First-principles data

AgSnSeI (P3m1) was studied in HSE06, where its calculated band gap equals 1.9 eV.